First-principles data

Compound, Symmetry, Case, Method, Result
rutile germanium oxide, -, "ε_[001] = -1%, uniaxial", PBEsol on HSE06 bands + spin-orbit coupling, "μn (directional avg., T = 300 K) 399.2 cm² V⁻¹ s⁻¹; electron mobility μe in the loading direction at room temperature 495.3 cm² V⁻¹ s⁻¹; electron mobility μe at room temperature averaged over directions normal to the stress axis 351.1 cm² V⁻¹ s⁻¹"
tetragonal YInAl2N4, No. 82, under biaxial strain of +1.5% in the (001) plane, PBEsol on HSE06 bands + spin-orbit coupling, "μn (directional avg., T = 300 K) 471.6 cm² V⁻¹ s⁻¹; 300 K electron mobility averaged within the strain plane 513.9 cm² V⁻¹ s⁻¹; electron drift mobility at room temperature, perpendicular to the strain plane 386.9 cm² V⁻¹ s⁻¹; hole mobility μh at room temperature (averaged over directions) 10.80 cm² V⁻¹ s⁻¹; ⟨μh⟩ in the strained plane (300 K) 11.67 cm² V⁻¹ s⁻¹; mobility of holes along the normal to the strained plane at room temperature 9.074 cm² V⁻¹ s⁻¹"